When ZrO2:Si (6.25 cat%) in the monoclinic P21/c phase (relaxed lattice parameters and positions (zero stress), one Zr30Si2O64 SQS, no configurational averaging) is calculated with r2SCAN+rVV10, the mean net Bader charge of Si is 3.29 e, the mean net Bader charge of Zr is 2.68 e and the mean net Bader charge of O is -1.36 e. When initially bare diamond(100), with symmetric dimers (2×1), after adsorbing 15.8 O per nm² (1.01 nm² cell) is calculated with r2SCAN+rVV10 (remark: a rebuilt layer, which a real surface needn't reach; from a provisional projection; r2SCAN+rVV10's magnetism here may be an artefact), the average O–C ICOHP of added O bonded to 1 C is -22.97 eV and the mean oxygen–carbon bond order (ICOBI) for added oxygen bound to 1 C is 1.96.